Computed values

NbMn₄Si₂ [#136] was studied in r²SCAN, where its net magnetic moment equals 0.00 μB/atom.